Ru(0001) (bare) versus SiOCH, represented by methylated amorphous SiO₂ with 2.8 Si–CH₃ and 1.4 OH per nm², initial uptake of tricarbonyl(trimethylenemethane)ruthenium after the inhibitor N,N-dimethylaniline (100 Pa; a layer with a one-molecule gap in each cell wherever it stays), under 10 Pa of precursor | transition-state theory on optB88-vdW//r²SCAN+rVV10 (no better than guessing on published processes) (remark: r2SCAN+rVV10 missed its lab check on sticking probabilities; first steps on ideal surfaces, not a film's selectivity; one patch of a glass that a learned potential made; the limits are for a further step that takes 1 s or no time; the slab may have a lower form; this approach missed its lab check on selectivity; uptake on Ru(0001) may be too high; uptake on SiOCH may be too low) | lower limit of log10 of the uptake-rate ratio Ru(0001)/SiOCH at 250 °C: 7.5 | lower limit of log10 of the uptake-rate ratio Ru(0001)/SiOCH at 350 °C: 7.0 | upper bound of log_10(r_Ru(0001)/r_SiOCH), r = uptake rate, at 250 °C: 9.1 | upper bound of log_10(r_Ru(0001)/r_SiOCH), r = uptake rate, at 350 °C: 10.5